Simulation summary

## monoclinic SnGeO3 [P21/m, no. 11]
r²SCAN+D3(BJ) results
remark: doubtful: it relaxed to a cell whose proportions differ from the given one's by over 8%
formation energy: -1.58 eV per atom

## tetragonal MoNi2Zn [P4/mmm, no. 123]
rMS-RPBEl results
remark: doubtful: it includes the strain energy of another functional's geometry
formation energy: -0.13 eV per atom

## Sr2Pt3LiSb4 [P-4m2]
vdW-DF-C09 results
remark: doubtful: it includes the strain energy of another functional's geometry
formation energy: -0.75 eV per atom

## tetragonal SrMnAlIn2 [P4/mmm, no. 123]
rMS-RPBEl results
remark: not the ground state; doubtful
formation energy: -0.05 eV per atom